* Sr2LuBiO6 (strontium lutetium bismuth oxide) (C2/m): PBEsol+D3 calculated electronic band gap 1.94 eV
* Sc-Rh-Ga compound ScRhGa (Pnma): HSE06 hybrid DFT calculated electronic band gap 0.00 eV
* Ta-Mo-Ru-Ir compound TaMoRuIr5 (Pmm2): r2SCAN meta-GGA calculated electronic band gap 0.00 eV
* Ba2IrPtSe6 (Fm-3m), at 4 GPa: DFT (PBEsol) calculated electronic band gap 0.00 eV
* Ga2CrTeO8 (Cmmm), (001) in-plane biaxial strain of +1.2%: TM calculated electronic band gap 0.26 eV
* Na3LiGa4C4 (sodium lithium gallium carbide) (P-6m2): DFT (PBEsol) (remark: doubtful: the gap is so narrow that the bands may be crossed or inverted) calculated electronic band gap 0.10 eV
* La-Ni-Au compound La2Ni2Au (Cmmm), (001) in-plane biaxial strain of -2.4%: LAK calculated electronic band gap 0.00 eV
* Hf3SnSe8 (hafnium tin selenide) (R-3m): rev-vdW-DF2 (remark: doubtful: two programs disagree under rev-vdW-DF2) calculated electronic band gap 0.00 eV
* LaCoAs (I41md): PBEsol+SOC calculated electronic band gap 0.00 eV
* PbOsF6 (lead osmium fluoride) (R-3m): HSE06 hybrid DFT (remark: doubtful) calculated electronic band gap 2.00 eV
* W2NbAl5 (I4/mmm): MS2 calculated electronic band gap 0.00 eV
* MoRuCoSi3 (molybdenum ruthenium cobalt silicide) (Pmm2): vdW-DF-cx calculated electronic band gap 0.00 eV
* Na2MnS2 (sodium manganese sulfide) (Ibam): HSE06 hybrid DFT (remark: not the ground state) calculated electronic band gap 2.56 eV
* CuTiO3 (copper titanium oxide) (Pnma): PBEsol+DMFT (remark: doubtful: differences from other cells or methods may come from unequal k-meshes, smearings or other settings) calculated electronic band gap 2.61 eV
* C4H6O2S2 (P-1), at 6 GPa: HSE06+D3 calculated electronic band gap 3.64 eV
* Y3InS6 (yttrium indium sulfide) (Cmc2_1): HSE06 hybrid DFT calculated electronic band gap 3.11 eV
* Ca3In2As4 (C2/m): DFT (PBEsol) (remark: doubtful: the gap is so narrow that the bands may be crossed or inverted) calculated electronic band gap 0.13 eV
* LuCuCoP2 (lutetium copper cobalt phosphide) (I-4m2): DFT (PBEsol) calculated electronic band gap 0.00 eV
* hexagonal close-packed Al, applied [0001]–[11-20] shear of +5.4%: GW (G₀W₀@PBEsol) calculated electronic band gap 0.00 eV; vs observed: unstrained Al (phase not stated): band gap = 0 eV (a metal, no gap)
* InN (F-43m), at 10 GPa: B3LYP calculated electronic band gap 1.06 eV; vs observed: InN (zincblende, F-43m) at ambient pressure: band gap = 0.61 eV (direct)
* HfMo2S8 (hafnium molybdenum sulfide) (C2/m): HSE06 hybrid DFT calculated electronic band gap 0.00 eV
* Gd3NbO7 (gadolinium niobium oxide) (C222_1), at 15 GPa: HSE06 hybrid DFT calculated electronic band gap 4.04 eV
* TiPdGe (titanium palladium germanide) (P-62m), ε = +2.4% along [0001], all other strain components zero: DFT (PBEsol) calculated electronic band gap 0.00 eV
* Ti2Se3 (R-3m), +2% uniaxial strain along [11-20]: HISS calculated electronic band gap 0.00 eV
* SbInO3 (Pnma), applied [010]–[001] shear of +3.6%: evGW0@r2SCAN calculated electronic band gap 3.09 eV
* C7H5NTe5 (P-1): M06-SX (remark: doubtful: the cells may differ in a second way, such as a distortion that only some of them made, so their differences needn't come from the stated change) calculated electronic band gap 0.58 eV
* Mg-Y-Co compound Mg3Y4Co2 (P2/m), -0.75% axial strain in the [100] direction: HSE06 hybrid DFT calculated electronic band gap 0.00 eV
* BeCd3SeTe3 (Cm): HSE06 hybrid DFT calculated electronic band gap 1.64 eV
* Cu2In2SnSb (R3m), on the lattice of Au2In2SnSb: DFT (PBEsol) calculated electronic band gap 0.00 eV
* LiSc2BiO6 (R3), -2.25% biaxial strain in the (0001) plane, other dimensions held: HSE06 hybrid DFT calculated electronic band gap 4.13 eV
* K2Cd2STeSe (Cm): HSE06 hybrid DFT calculated electronic band gap 2.26 eV
* α-quartz GeO2 (P3_121), -2% axial strain in the [0001] direction: DD-r2SCANH calculated electronic band gap 7.45 eV; vs observed: unstrained GeO2 (hexagonal, quartz type, P3121): band gap = 6.6 eV